Simulation summary

1. ordered Ge0.75Sn0.25 [P3m1, #156], (11-20) facet, 8.3 Å film, hydrogen-capped: WC ionization energy 4.55 eV
2. InGa2Sb3 [I-4m2], (100) surface, 4.4 Å film: DFT-LDA ionization energy 4.83 eV
3. SnSiO4 [Pmn21], (100) surface, 5.9 Å film: GGA-PBE ionization energy 7.59 eV
4. CaMgGe [F-43m, #216], (110) facet, 19.2 Å film: HSE06@PBE ionization energy 3.90 eV
5. FeOCl [Pmmn], sheet, 3 layers: LDA+U (remark: not the ground state) ionization energy 7.23 eV
6. Janus SnSSe, ultrathin sheet, 4 layers: revTPSS (remark: doubtful) ionization energy 5.62 eV
7. ordered Mg0.5Zn0.5O [Pmn2_1, #31], (100) facet, 6.5 Å film: GGA-PBEsol ionization energy 5.78 eV
8. wurtzite InN [P63mc], (11-20) surface, 5.3 Å film: HSE ionization energy 5.86 eV